* InAlSi2Se4S2 in I4/mcm: HSE06 with spin-orbit coupling HSE06 direct–fundamental gap difference including SOC 0.65 eV, Eg(HSE06) − Eg(HSE06+SOC) 0.01 eV